{"compound": "Si5Se5S", "space_group": "Cm, #8", "method": "PBEsol", "volume [Å³/atom]": 20}